Calculated properties

* ordered In0.6Al0.4As0.6Sb0.4 (space group R3m), (10-10) biaxial strain, ε = +1.5%: DFT (PBEsol) calculated bandgap 0.00 eV
* Zr4AgGa (space group I422), -1.6% uniaxial strain along [100]: HISS calculated bandgap 0.00 eV